compound; symmetry; case; method; remark; result
WSiC2; P63mc; neutral W vacancy, 32-atom cell; DFT (PBEsol); -; "mean outward shift of the defect site's first shell of neighbours 0.158 Å; largest shift of a host atom 0.509 Å"
TaHf5CN5; P3m1; neutral N vacancy (site 3 of 5), 36-atom cell; DFT (r2SCAN); -; "mean outward shift of the defect site's first shell of neighbours 0.043 Å; largest shift of a host atom 0.071 Å"
Ta2W2GeSi7; Imm2, no. 44; neutral missing silicon atom (site 3 of 7), 24-site supercell; DFT (PBE); -; "mean outward shift of the defect site's first shell of neighbours -0.011 Å; largest shift of a host atom 0.159 Å"
HfZrTi2O8; Cmm2, no. 35; neutral zirconium-on-titanium antisite defect (site 2 of 2), 24-site supercell; DFT (PBE); -; "mean outward shift of the defect site's first shell of neighbours 0.091 Å; largest shift of a host atom 0.130 Å"
Ti4CdAlC2; P-6m2, no. 187; neutral missing aluminum atom, 32-site supercell; DFT (PBE); -; "mean outward shift of the defect site's first shell of neighbours 0.007 Å; largest shift of a host atom 0.032 Å"
beta-Ti3Au; -; neutral titanium-on-gold antisite defect, 32-site supercell; DFT (r2SCAN); -; "mean outward shift of the defect site's first shell of neighbours 0.003 Å; largest shift of a host atom 0.040 Å"
B2 AlIr; Pm-3m; neutral Al vacancy, 32-atom cell; DFT (r2SCAN); -; "mean outward shift of the defect site's first shell of neighbours 0.011 Å; largest shift of a host atom 0.060 Å"
Mn3O4; I41/amd; neutral Mn vacancy (site 2 of 2), 28-atom cell; DFT (PBEsol); -; "mean outward shift of the defect site's first shell of neighbours 0.190 Å; largest shift of a host atom 0.425 Å"
Na4Li2MnCl8; I4/mmm, no. 139; neutral missing sodium atom, 30-site supercell; DFT (PBE); -; "mean outward shift of the defect site's first shell of neighbours 0.013 Å; largest shift of a host atom 0.361 Å"
TiW; P2_1/m, no. 11; neutral missing tungsten atom, 32-site supercell; DFT (r2SCAN); -; "mean outward shift of the defect site's first shell of neighbours -0.037 Å; largest shift of a host atom 0.383 Å"
NbSbO5; Cc, no. 9; neutral missing oxygen atom (next to 2 Sb), 28-site supercell; DFT (PBE); -; "mean outward shift of the defect site's first shell of neighbours 0.027 Å; largest shift of a host atom 0.322 Å"
hcp Ag; P63/mmc; neutral Ag vacancy, 36-atom cell; DFT (PBEsol); -; "mean outward shift of the defect site's first shell of neighbours -0.026 Å; largest shift of a host atom 0.028 Å"
RuAl2; I4/mmm; neutral Ru vacancy, 27-atom cell; DFT (r2SCAN); -; "mean outward shift of the defect site's first shell of neighbours -0.025 Å; largest shift of a host atom 0.073 Å"
ordered In0.8Al0.2As; Cm, no. 8; neutral missing indium atom (site 2 of 4), 30-site supercell; DFT (r2SCAN); -; "mean outward shift of the defect site's first shell of neighbours -0.290 Å; largest shift of a host atom 0.331 Å"
Ta2NbSi6; C222, no. 21; neutral tantalum-on-silicon antisite defect (next to 3 Nb, 9 Si and 2 Ta), 36-site supercell; DFT (PBEsol); -; "mean outward shift of the defect site's first shell of neighbours 0.018 Å; largest shift of a host atom 0.108 Å"
BiSbTe3; Cm, no. 8; neutral missing bismuth atom (site 2 of 3), 40-site supercell; PBE+D3(BJ); -; "mean outward shift of the defect site's first shell of neighbours -0.086 Å; largest shift of a host atom 0.260 Å"
Na2MgSn; P6_3/mmc, no. 194; neutral missing sodium atom, +1.5% biaxial strain in the (0001) plane, 32-atom supercell; DFT (PBEsol); -; "mean outward shift of the defect site's first shell of neighbours -0.155 Å; largest shift of a host atom 0.532 Å"
ordered Ga1.5Al0.5O3; Cm, no. 8; neutral missing oxygen atom (site 1 of 6), 30-site supercell; DFT (PBEsol); -; "mean outward shift of the defect site's first shell of neighbours -0.119 Å; largest shift of a host atom 0.251 Å"
cristobalite-type BPO4; I-4, no. 82; neutral missing phosphorus atom, 30-site supercell; DFT (r2SCAN); doubtful: the result may have an error that comes from the set-up or the analysis; mean outward shift of the defect site's first shell of neighbours -0.233 Å
Ca3Ag3P2As; P31m, no. 157; neutral missing calcium atom, 27-site supercell; DFT (PBEsol); -; "mean outward shift of the defect site's first shell of neighbours -0.042 Å; largest shift of a host atom 0.176 Å"
HgZnSSe; P3m1; neutral Hg vacancy (next to 3 S and 1 Se), 32-atom cell; DFT (PBEsol); -; "mean outward shift of the defect site's first shell of neighbours -0.241 Å; largest shift of a host atom 0.272 Å"
ordered Al0.5Ga0.5N; P3m1, no. 156; neutral aluminum-on-gallium antisite defect (site 2 of 2), 32-site supercell; DFT (PBEsol); -; "mean outward shift of the defect site's first shell of neighbours -0.042 Å; largest shift of a host atom 0.052 Å"
tetragonal YOCl; P4/nmm, no. 129; neutral missing chlorine atom, 24-site supercell; DFT (PBE); -; "mean outward shift of the defect site's first shell of neighbours -0.037 Å; largest shift of a host atom 0.178 Å"
FePtNi6; P4/mmm, no. 123; neutral nickel-on-platinum antisite defect, 32-site supercell; DFT (PBE); -; "mean outward shift of the defect site's first shell of neighbours -0.045 Å; largest shift of a host atom 0.048 Å"